- rhombohedral TmCsO2 [R-3m]: r2SCAN formation energy -2.80 eV atom⁻¹
- trigonal PbCd3SeTe3 [P3m1]: HSE06 average volume per atom 36.2 Å³/atom